First-principles data

LaPdZnSi₂ (I-4m2) by PET-OMAD-S (machine-learned potential) → VRH shear modulus G 56.48 GPa, VRH Young's modulus 144.2 GPa, c11 171.1 GPa, c12 61.66 GPa, c13 80.03 GPa, c33 184.3 GPa
Zr₅Mo (C2/m) by PET-OMat-S (machine-learned potential) → VRH shear modulus G 24.69 GPa, VRH Young's modulus 67.53 GPa, Poisson's ratio (Hill) 0.367, aggregate compressional wave velocity V_P 4.105 km s⁻¹, transverse sound velocity v_t of the polycrystalline aggregate 1.879 km s⁻¹, Debye temperature from elastic constants 225.5 K
ordered Cd₀.₇₅Hg₀.₂₅S₀.₇₅Se₀.₂₅ (Amm2) by MACE-MPA-0 (machine-learned potential) → VRH shear modulus G 14.32 GPa, VRH Young's modulus 39.00 GPa, Poisson's ratio (Hill) 0.362, aggregate compressional wave velocity V_P 3.504 km s⁻¹, transverse sound velocity v_t of the polycrystalline aggregate 1.630 km s⁻¹, Debye temperature from elastic constants 181.1 K
InAlO₃ (C2/m) by rVV10 → VRH shear modulus G 52.02 GPa, VRH Young's modulus 138.1 GPa, Poisson's ratio (Hill) 0.328
Ca₂Ir₃Si (R-3m) by PET-MAD-S 1.6 (machine-learned potential) → VRH shear modulus G 75.19 GPa, VRH Young's modulus 194.3 GPa, c11 265.1 GPa, c12 101.2 GPa, c13 88.46 GPa, c33 317.7 GPa
ordered Ca₃Mg₀.₅Cd₁.₅Al (I4mm) by PET-MAD-S 1.6 (machine-learned potential) → VRH shear modulus G 18.79 GPa, VRH Young's modulus 47.28 GPa, maximum phonon frequency at Γ (simulation cell) 219.4 cm-1, ΔE_mix vs. P4/mmm Ca₃Mg₂Al and P4/mmm Ca₃Cd₂Al 2.345 meV atom⁻¹, Poisson's ratio (Hill) 0.259, aggregate compressional wave velocity V_P 4.184 km s⁻¹
ordered SnPbS₁.₅Se₀.₅ (Pmmm) by PBEsol → VRH shear modulus G 30.56 GPa, VRH Young's modulus 78.20 GPa, maximum phonon frequency at Γ (simulation cell) 208.2 cm-1, Poisson's ratio (Hill) 0.279, aggregate compressional wave velocity V_P 3.843 km s⁻¹, transverse sound velocity v_t of the polycrystalline aggregate 2.127 km s⁻¹
SrPbSn₂O₆ (Imm2) by MACE-MPA-0 (machine-learned potential) → VRH shear modulus G 64.35 GPa, VRH Young's modulus 166.1 GPa, Poisson's ratio (Hill) 0.291, aggregate compressional wave velocity V_P 5.392 km s⁻¹, transverse sound velocity v_t of the polycrystalline aggregate 2.928 km s⁻¹, Debye temperature from elastic constants 404.5 K
HfSiGe₂O₈ (Pmmm) by PET-MAD-S 1.6 (machine-learned potential) → VRH shear modulus G 139.0 GPa, VRH Young's modulus 350.6 GPa, Poisson's ratio (Hill) 0.261, aggregate compressional wave velocity V_P 7.985 km s⁻¹, transverse sound velocity v_t of the polycrystalline aggregate 4.541 km s⁻¹, Debye temperature from elastic constants 701.1 K
Cs2InCl5 (I4mm) by PET-OMAD-S (machine-learned potential) → VRH shear modulus G 4.30 GPa, VRH Young's modulus 11.30 GPa, c11 14.65 GPa, c12 6.76 GPa, c13 8.13 GPa, c33 15.36 GPa
LaTi2AlC (P4/mmm) by PET-OMat-S (machine-learned potential) → VRH shear modulus G 49.68 GPa, VRH Young's modulus 127.1 GPa, c11 191.7 GPa, c12 90.67 GPa, c13 27.07 GPa, c33 195.9 GPa
NbCoPdSi₂ (I-4m2) by PET-OMat-S (machine-learned potential) → VRH shear modulus G 73.48 GPa, VRH Young's modulus 194.5 GPa, c11 261.4 GPa, c12 148.6 GPa, c13 130.6 GPa, c33 310.1 GPa
ordered CdSn₀.₅Ge₀.₅Br₄ (P-1) by rVV10 → VRH shear modulus G 9.10 GPa, VRH Young's modulus 23.83 GPa, maximum phonon frequency at Γ (simulation cell) 166.0 cm-1, ΔE_mix vs. C2/m CdGeBr₄ and C2/m CdSnBr₄ 2.793 meV atom⁻¹, Poisson's ratio (Hill) 0.310
ZrVGa (I4/mmm) by PET-OMat-S (machine-learned potential) → VRH shear modulus G 50.53 GPa, VRH Young's modulus 133.5 GPa, c11 150.3 GPa, c12 130.4 GPa, c13 78.68 GPa, c33 243.6 GPa
YIrCoO₆ (P312) by MACE-MPA-0 (machine-learned potential) (remark: not the ground state) → VRH shear modulus G 49.68 GPa, VRH Young's modulus 132.9 GPa, c11 222.9 GPa, c12 116.4 GPa, c13 104.5 GPa, c33 156.0 GPa
Hf2CN4 (P-3m1) by PET-OMat-S (machine-learned potential) → VRH shear modulus G 35.38 GPa, VRH Young's modulus 99.18 GPa, c11 223.5 GPa, c12 172.8 GPa, c13 99.53 GPa, c33 325.5 GPa